According to DFT (PBEsol), a neutral Ta vacancy (site 2 of 2) in CaZrTa₂O₈ (C2) (24-atom simulation cell, with respect to the elemental phases) (remark: doubtful) has a defect formation energy of 16.60 eV.